Calculated properties

formula & system & method & remark & log10 of the uptake rate on TiN(100) over that on Si3N4 (150 °C) & log10 of the uptake rate on TiN(100) over that on Si3N4 (250 °C) & log10 of the uptake rate on TiN(100) over that on Si3N4 (350 °C) \\
\hline
clean TiN(100) vs. amorphous Si$_3$N$_4$ (4.3 NH$_2$/nm², 4.3 NH/nm²) & initial uptake of tris(acetylacetonato)iridium with no inhibitor, precursor partial pressure 10 Pa & transition-state theory on rev-vdW-DF2//r2SCAN+rVV10 (no better than guessing on published processes) & this method missed its lab check on sticking probabilities; first steps on ideal surfaces, not a film's selectivity; one patch of a glass that a learned potential made; the slab has a lower form; this approach missed its lab check on selectivity; uptake on TiN(100) may be too high & 18.0 & 15.9 & 14.5 \\